compound & symmetry & functional & density of states within about 0.2 eV of the Fermi level [states/eV per atom] \\
\hline
VWN2 & P63/mmc & r2SCAN & 0.261 \\